{"compound": "tetragonal barium tritelluride", "space_group": "No. 113", "method": "r2SCAN with spin-orbit coupling", "r²SCAN spin-splitting energy ΔE at the VBM [meV]": 0.000, "linear spin-splitting coefficient at the valence band maximum (r2SCAN) [eV Å]": 0.05, "proportion of Rashba-type spin texture at the VB edge calculated with r²SCAN [%]": 0.00, "r2SCAN spin splitting at the conduction band minimum [meV]": 21, "valence-band-edge valley splitting calculated with r²SCAN [meV]": 0.000}
{"compound": "hexagonal NaPt2Se3", "space_group": "No. 186", "method": "r2SCAN with spin-orbit coupling", "r²SCAN spin-splitting energy ΔE at the VBM [meV]": 81, "linear spin-splitting coefficient at the valence band maximum (r2SCAN) [eV Å]": 0.44, "proportion of Rashba-type spin texture at the VB edge calculated with r²SCAN [%]": 57, "uniaxial share of the spin texture around the valence band maximum, calculated with r2SCAN [%]": 99, "overall weight of one spin axis in the VB-edge spin texture with the r2SCAN meta-GGA [%]": 50}
{"compound": "Pb2BrClF2", "space_group": "P4mm", "method": "r2SCAN with spin-orbit coupling", "r²SCAN spin-splitting energy ΔE at the VBM [meV]": 81, "linear spin-splitting coefficient at the valence band maximum (r2SCAN) [eV Å]": 0.28, "proportion of Rashba-type spin texture at the VB edge calculated with r²SCAN [%]": 73, "uniaxial share of the spin texture around the valence band maximum, calculated with r2SCAN [%]": 95, "overall weight of one spin axis in the VB-edge spin texture with the r2SCAN meta-GGA [%]": 50}